Calculated properties

formula	space group	case	method	result
calcium copper cobalt oxide CaCu$_3$Co$_4$O$_{12}$	Im-3	-	r2SCAN+U	volume magnetization μ$_{0M}$ 0.028 T; DOS spin polarization at E$_F$ -32 %
Rb2Se5	P212121	(100) surface, ending in half a plane of Se over Rb, from the bulk band edges	r2SCAN+rVV10	IP 4.6 eV